First-principles data

At the RPBE on rescaled r2SCAN geometries level, Ar trapped at a vacancy in Pd [Fm3̄m] (Ar adjacent to 12 Pd) (remark: not checked against measurements; run without spin, though r2SCAN would give the crystal moments; the small cell strains the interstitial, raising its energy) shows a binding energy of interstitial Ar to the vacancy (positive if they attract, without zero-point energy) of 4.45 eV and a binding energy of interstitial Ar to the vacancy (positive if they attract, with zero-point energy from r2SCAN) of 4.45 eV. According to r2SCAN+rVV10 on rescaled r2SCAN geometries, Ar trapped at a vacancy of Al in Al₃Ru₂ [I4/mmm] (most stable Al vacancy site, Ar with 5 Ru and 9 Al neighbors) (remark: not checked against measurements; the small cell strains the interstitial, raising its energy) has a binding energy of interstitial Ar to the vacancy (positive if they attract, without zero-point energy) of 5.54 eV and a binding energy of interstitial Ar to the vacancy (positive if they attract, with zero-point energy from r2SCAN) of 5.56 eV.